Computed values

| compound | symmetry | case | functional | result |
|---|---|---|---|---|
| PtPd4Cu4 | I4/mmm | - | EAM (force field) | incompressibility 152 GPa |
| LaCo4Al | P-6m2 | point defect Ge_Al, 1 out of 6 | PET-OMat-S (machine-learned potential) | ΔE_sub -0.2 eV |
| Hf2RuZn (110) surface | P4/mmm | slab thickness = 9.1 Å | DFT (PBEsol) | surface energy σ 2.0 J/m2 |
| ordered Mg2.5Zn0.5Ag2 | P4/mmm | - | DFT (r2SCAN) | volume per atom 18 Å³/atom |